Compound	Symmetry	System	Theory	Remark	Result
hydroxylated α-cristobalite SiO₂(101) (single silanols, 4.9 OH/nm²)	-	reaction O-H* + SiMe(OMe)3 + H2O → O-SiMe(OMe)2* + MeOH + H2O (first ligand exchange), 1.63 nm² surface cell	transition-state theory on r2SCAN+rVV10	this method missed its lab check on barriers	common logarithm of the rate coefficient in s⁻¹ for reaction from the adsorbed state at T = 100 °C -4.5; common logarithm of the rate coefficient in s⁻¹ for reaction from the adsorbed state at T = 200 °C -1.3; common logarithm of the rate coefficient in s⁻¹ for reaction from the adsorbed state at T = 300 °C 0.8; common logarithm of the rate coefficient in s⁻¹ for reaction from the adsorbed state at T = 400 °C 2.3
H/Ru(0001) (1 ML, fcc hollow)	-	C atom (in C12H31MoN4, which has no bond to the surface; bonded to 3 H and N; C-N 1.45 Å) of reacted Mo(NtBu)2(NMe2)2 (turned into C12H31MoN4 (with H from the slab, with no bond to the surface)), 0.63 nm⁻² coverage	RPBE ΔSCF on r2SCAN+rVV10 geometries	its lab check passed, but had no case like this; other products may be lower; a charge-transfer final state, so the main line may lie higher	C 1s BE (vs. EF, one-point calibration to experiment) 285.91 eV
F/Ge(100) at a coverage of 4.7 nm⁻² (substrate initially bare with p(2×2) buckled dimers)	-	recoil ejection of GeF from the surface, 1.28 nm² cell, 0 K, initial velocity along the outward normal given to the whole GeF unit, which is anchored by 3 Ge-Ge bonds and whose Ge sits 1.64 Å below the top atom	r2SCAN	this method missed its lab check on differences between elements' cohesive energies	rigid separation energy of neutral GeF from the surface (no atoms relaxed) 4.74 eV
beta-Si₃N₄	-	O–Hf defect pair (Oᵢ–Hf_Si), M_tot = 1 μ_B at q = -1, M_tot = 0 μ_B at q = -2, metastable state at q = -2	DD-r2SCAN	one charge is never the lowest (negative U)	configuration coordinate displacement ΔQ for the -1/-2 transition 2.96 amu^½ Å; peak atomic displacement for the -1/-2 charge-state pair 0.27 angstrom
Mn cluster with 3 atoms on a free-standing MoS₂ single layer containing V_S at one in 16 top S sites	-	best structure from the search, no reaction with the substrate	PBEsol	the same calculation in r2SCAN+rVV10 missed its lab check; rests on an intact structure that is metastable against reacting with the surface; the flat form isn't level	average energy per atom needed to remove all atoms of the cluster from the surface to vacuum as free atoms 2.99 eV
amorphous In-Ga-Zn oxide (In:Ga:Zn = 1:1:2)	-	O atom (bonded to 1 In and 3 Zn; 2.62 Å from the defect) at an O vacancy with one H 2.1 Å away (charge -1; as H on metal; the missing O was bonded to 2 Ga and 1 Zn; the metals nearest to the vacant site are Ga at 1.4 Å, Ga at 1.4 Å, Zn at 2.1 Å, In at 3.1 Å and Zn at 3.1 Å)	r2SCAN	not checked against measurements; a learned potential made the glass; metals trap two of the electrons, and in HSE06 such forms are almost never as stable as charge +1; without the cell's charged background, about 0.2 eV higher per unit of positive charge; with the core hole its sign may differ	initial-state O 1s binding energy relative to the average for oxygen in the defect-free film -0.64 eV; defect-induced initial-state shift in the O 1s binding energy of the same atom -0.29 eV
interstitial O near the interface of Al2SiO5 on GaN(0001)	-	0.0 Å into the amorphous Al2SiO5 from interface 2, the N face, (000-1), of GaN against Al2SiO5, bonded to 1 Al + 3 Ga at charge +2, bonded to 1 Ga + 2 Si at charge -2, Fermi level at the VBM of GaN, against O2 molecules	HSE06	one site in one model; its depth differs with its charge; not checked against measurements	E_form(q = +1) -0.43 eV
one H sitting in an O vacancy of amorphous In-Ta oxide having In:Ta = 5:1	-	average over sites, Fermi energy at the conduction band bottom, with respect to ½O₂ and ½H₂	HSE06 (relaxed in HSE06)	a learned potential made the glass; not checked against measurements; single trapped electrons weren't searched, and may be lower in hybrids	E_form, charge state +1 3.28 eV
reaction Rh(cyclo[CH2CHCHCHCHCH])(EtCp)* → Rh(EtCp)* + cyclo[CH2CHCHCHCHCH]* on Rh(100)	-	-	harmonic transition-state theory on rev-vdW-DF2	this method missed its lab check on barriers; an adsorbate's ring lies on the surface, and has nearly left its metal; the barrier may be far too high, as the path may not begin at the reactant's lowest pose	log10 of the rate constant of the forward reaction in s⁻¹ at 200 °C 3.6; log10 of the rate constant of the forward reaction in s⁻¹ at 300 °C 5.2; log10 of the rate constant of the forward reaction in s⁻¹ at 400 °C 6.4
W(110) surface carrying 1.2 adsorbed bromine atoms per nm², with no termination before adsorption	-	removal of one surface atom as W(g), surface unit cell of 0.85 nm²	RPBE//r2SCAN+rVV10	not checked against measurements; an upper bound	energy cost of removal at the easiest site found, with any ligands abstracted from the surface 9.01 eV
the aqueous cleavage of the Si-As bond of SiH2(OH)-AsH2 (a cluster model of arsenic-doped silicon) by NH2O⁻	-	3 further explicit waters, etchant at 1 mol/L, associative path	PBE0-D3(BJ)/SMD//B3LYP-D4	this method missed its lab check; in ωB97M-V/SMD it lies below a neighboring minimum, so is no barrier from that side	relative free energy of TS2 at 25 °C (Si-As cleavage, separated reactants taken as zero) -3.4 kJ mol⁻¹
In-Ga-Zn oxide (amorphous, 1:3:6 metal atomic ratio)	-	Ga atom (bonded to 4 O; 3.92 Å from the defect) at an O vacancy (charge 0; the missing O was bonded to 2 Ga and 2 Zn; nearest metals Ga at 1.5 Å, Zn at 1.6 Å, Zn at 2.3 Å, Ga at 2.7 Å and Ga at 3.5 Å)	LAK on r2SCAN geometries	such values missed their lab check; a learned potential made the glass	⁷¹Ga quadrupolar coupling constant C_Q 20.0 MHz
Si vacancy with added 2 H near the interface of HfO2/SiO2 on Si(001)	-	3.0 Å below the upper SiO₂/Si(001) interface (interface 1), in the Si	r2SCAN	one site in one model; the same calculation in HSE06 missed its lab check	(0/-1) charge transition level above the Si VBM 0.74 eV
wurtzite AlN	P6₃mc	N self-interstitial (Nᵢ), μ_tot(q = +3) = 0 μB, μ_tot(q = +2) = 1 μB	HSE06	such energies were too low in their lab check	vertical emission energy for radiative electron capture at charge state +3 3.73 eV; vertical excitation energy from the VBM to the defect level, initial charge state +3 1.86 eV
gaseous Ir(OH)3	-	name: trihydroxoiridium	G0W0@ωB97X-D3(BJ)//ωB97X-D3(BJ)	not checked against measurements	negative of the energy of occupied level 1 relative to vacuum, counted from the highest, degenerate levels grouped 8.8 eV; negative of the energy of occupied level 2 relative to vacuum, counted from the highest, degenerate levels grouped 9.0 eV; negative of the energy of occupied level 3 relative to vacuum, counted from the highest, degenerate levels grouped 12.2 eV; negative of the energy of occupied level 4 relative to vacuum, counted from the highest, degenerate levels grouped 12.8 eV; negative of the energy of occupied level 5 relative to vacuum, counted from the highest, degenerate levels grouped 13.9 eV; negative of the energy of occupied level 6 relative to vacuum, counted from the highest, degenerate levels grouped 14.6 eV
Si–Si scission by NH₂O⁻(aq) at Si(OH)₂-Si in a Si(100) cluster model (edge site, H-terminated Si10 cage)	-	microsolvated by 3 extra waters, 1 mol/L etchant, associative route	ωB97M-V/SMD//B3LYP-D4	this method missed its lab check; in ωB97M-V/SMD it lies below a neighboring minimum, so is no barrier from that side	Gibbs free energy of TS2 (Si–Si bond cleavage) relative to the separated reactants at 25 °C -19.7 kJ mol⁻¹
gaseous Mo(CO)3(NH3)	-	name: amminetricarbonylmolybdenum	CCSD(T)//ωB97X-D3(BJ)	not checked against measurements	vertical IE 7.54 eV; adiabatic ionization energy (AIE) 7.27 eV; EA_v 0.69 eV; EA_ad 0.83 eV; E(neutral) − E(anion) at the anion's equilibrium geometry 0.86 eV
4H-SiC	P6₃mc	H–As defect pair (Hᵢ–As_Si), Si site with quasi-cubic stacking, spin magnetic moments of 1 μB in the +1 charge state and 0 μB in the 0 charge state, with the 0 state in a metastable atomic configuration	DD-r2SCAN	one charge is never the lowest (negative U); such values missed their lab check	vertical emission energy for radiative electron capture at charge state +1 1.36 eV; vertical absorption energy for exciting an electron from the defect at charge 0 to the conduction band 2.61 eV; vertical emission energy for radiative hole capture at charge state 0 0.89 eV; vertical excitation energy from the VBM to the defect level, initial charge state +1 2.14 eV
the aqueous cleavage of the Hf-O bond of Hf(OSiH3)2(OH)-OSiH3 (a cluster model of a silicate of Hf) by F⁻	-	3 further explicit waters, etchant at 1 mol/L, a path on which the metal first binds the new group	r2SCAN-D4/SMD//B3LYP-D4	this method missed its lab check; the change with temperature is unreliable; the metal has fewer neighbors than in many solids, so may react far more easily than its film; the metal may hold too few waters; ωB97M-V's barriers on metals are below measured ones; forms with a further bridge, which can be much lower, were left out	log₁₀(k_TST/s⁻¹) per bond (80 °C, [etchant] = 1 M) 3.9
GaAs	F4̄3m	Si on Ga's site at the perfect screw dislocation, Burgers vector 1/2⟨110⟩, line along ⟨110⟩, core structure: glide set, reconstructed with a double period, one defect per 16.0 Å of line	r2SCAN	-	nearest-neighbor distance of Si at the dislocation core, charge state 0 2.34 angstrom; q_Löwdin(Si) at the dislocation core, defect charge q = 0 0.26 e; Hirshfeld moment on the Si atom at the dislocation core (q = 0) 0.04 μB; separation between the most favourable binding site and the centre of the dislocation core in charge state 0 1.3 angstrom; excess Voronoi volume of its most stable site in the clean dislocation core, for charge state 0 5.3 %
the reaction Hf(cyclo[CCHCHCHCH])CpCl* → HfCpCl* + cyclo[CCHCHCHCH]* on Hf/N-terminated HfN(100)	-	-	rev-vdW-DF2	this method missed its lab check	activation energy from the adsorbed reactant 1.29 eV
bixbyite Y₂O₃	-	Si–F defect pair (Si_Y–F_O), lowest-energy structure taken separately for each charge	HSE06	the supercell may bias an open shell's anisotropy; not checked against measurements	ε(0/-1) − E_VBM at ΔV/V = -1.5% (hydrostatic) 5.198 eV; ε(0/-1) − E_VBM at ΔV/V = +1.5% (hydrostatic) 4.971 eV; defect level (0/-1) above Ev with -2% biaxial strain in the (001) plane, in the energetically preferred orientation 5.157 eV; defect level (0/-1) above Ev with +2% biaxial strain in the (001) plane, in the energetically preferred orientation 4.818 eV; (0/-1) charge transition level above the VBM at -1% strain under uniaxial stress along [110], most favorable defect orientation 5.127 eV; (0/-1) charge transition level above the VBM at +1% strain under uniaxial stress along [110], most favorable defect orientation 5.065 eV
amorphous In-Zn oxide (In:Zn = 1:3)	-	O atom (of a hydroxyl; neighbours Zn at 1.94 Å (which has 4 O), Zn at 2.14 Å (5 O), In at 2.45 Å (4 O); H at 0.977 Å; 0.98 Å from the defect) at interstitial H (charge -1; as a hydroxyl; nearest metals Zn at 2.4 Å, Zn at 2.9 Å, In at 2.9 Å, Zn at 2.9 Å and In at 3.0 Å)	LAK ΔSCF on r2SCAN geometries	a learned potential made the glass; it may ionize in a larger cell; metals trap two of the electrons, and in HSE06 such forms are almost never as stable as charge +1; includes a lasting rearrangement of the glass; without the cell's charged background, about 0.2 eV higher per unit of positive charge	O 1s core-level binding energy shift relative to the O average in the defect-free film 1.34 eV
amorphous Ga₂O₃	-	O atom (bonded to 2 Ga; 2.77 Å from the defect) at an O vacancy holding one H (charge +1; as H on metal; the missing O was bonded to 3 Ga; nearest metals Ga at 1.9 Å, Ga at 2.0 Å, Ga at 2.4 Å, Ga at 2.8 Å and Ga at 3.6 Å)	r2SCAN	not checked against measurements; a learned potential made the glass; without the cell's charged background, about 0.2 eV higher per unit of positive charge; with the core hole its sign may differ	initial-state O 1s binding energy relative to the average for oxygen in the defect-free film -0.67 eV; defect-induced initial-state shift in the O 1s binding energy of the same atom 0.08 eV
a-ZnSnO₃	-	reaction Zn-O + H2 → Zn-H + H-O of one molecule with one Zn-O bond, one typical scissile bond of 2.07 Å, first coordination shell of the attacked Zn: 4 O, of the leaving O: 3 Zn, 1 Sn at 80°, 109° and 125° from the bond	r2SCAN+rVV10	this method missed its lab check on reaction energies; a learned potential made the glass; other bonds change too; the search is unsure in glasses with a metal; reducing the cations instead may be far more favourable; the energy may include a settling of the glass	ΔG_rxn (25 °C, each gas at 1 bar) 2.07 eV; ΔG_rxn (400 °C, each gas at 1 bar) 2.55 eV; ΔG_rxn (900 °C, each gas at 1 bar) 3.20 eV
bixbyite In2O3	Ia-3	Mo on In's site next to interstitial F, charge 0, spin 1, on the In site with 6 O at a mean 2.19 Å, about C1 symmetry, nucleus: In with 6 O at 2.17 to 2.22 Å, 3.39 Å from the atom with the most spin	HSE06	the isotropic part lacks core polarization	smallest-magnitude principal value of the ¹¹⁵In hyperfine tensor 105 MHz; indium-115 hyperfine tensor eigenvalue with the second-largest absolute value 105 MHz; largest-magnitude principal component of the indium-115 hyperfine interaction 109 MHz
charge-compensated Ca-doped tetragonal HfO₂ (P42/nmc) with Ca on 6.25% of cation sites and vacancies on 3.12% of O sites	-	polar-phase (111) in-plane lattice, ε∥ = 0%, this phase in its lowest-energy epitaxial orientation, single quasirandom Hf₃₀Ca₂O₆₂ supercell	PBEsol	the same calculation in r2SCAN+rVV10 missed its lab check; the tetragonal cell is distorted, and is tetragonal only on average	film energy relative to the polar orthorhombic phase (Pca2_1) film -10.9 meV per formula unit
an O vacancy near the interface of orthorhombic HfO2(100) on amorphous SiO2	-	0.3 Å into the orthorhombic HfO2 from interface 2, at a site bonded to 2 Hf + 1 Si	r2SCAN	one site in one model; the same calculation in HSE06 missed its lab check	defect effective U parameter centered on charge state -1 0.37 eV
amorphous In-Ga-Zn oxide (In:Ga:Zn = 2:3:1)	-	Zn atom (bonded to 5 O at 1.92 to 2.27 Å), defect-free, quenched sample 8	r2SCAN	such values missed their lab check; a learned potential made the glass; the sign means little, as η is near 1	⁶⁷Zn NMR quadrupolar coupling parameter C_Q -9.5 MHz; electric-field-gradient (EFG) asymmetry η 0.97
an O vacancy with added H near the interface of Al2O3 on Ge(001)	-	0.4 Å into the amorphous Al2O3 from interface 1, the upper (001) face of Ge against Al2O3	TASK	one site in one model; one charge is only metastable; includes a wider rearrangement of the stack; its rebonding leaves an atom further out short of a bond; the same calculation in HSE06 missed its lab check	(+1/0) charge transition level above the Ge VBM 1.37 eV
HfO₂(1̄11) (monoclinic, hydroxylated, 2.3 terminal OH nm⁻² + 2.3 bridging OH nm⁻²)	-	C atom (bonded to O and Cr; one of 5 alike) of intact adsorbed Cr(CO)6, 0.76 nm⁻² coverage	PBEsol ΔSCF on r2SCAN+rVV10 geometries	not checked against measurements; a bond of the surface opens; less sure, as electrons probably drifted into a level that the hole pulls down	C 1s binding energy shift relative to C bonded to O and Cr in gas-phase Cr(CO)₆ -1.71 eV
AlAs	F4̄3m	cleavage on the (111) plane, fracture surfaces ending in Al and As layers respectively, originally 2.46 Å apart	r2SCAN	-	largest site magnetic moment with the two halves pulled rigidly apart by 1.9 Å 0.26 μB; largest site magnetic moment with the two halves pulled rigidly apart by 2.6 Å 0.31 μB; largest site magnetic moment with the two halves pulled rigidly apart by 3.6 Å 0.32 μB